DFT results

According to LDA, CaPbTe2 [R-3m] has a cell volume per atom of 31.4 Å³/atom.
At the PET-OMAD-S (machine-learned potential) level, MgYCu3Ag [R3m] shows a cell volume per atom of 16.2 Å³/atom.
According to LDA, BaLuPd2P2 [P-3m1] has a cell volume per atom of 19.9 Å³/atom.
According to r2SCAN, In3AlN2SbP [Cm] has a cell volume per atom of 20.7 Å³/atom.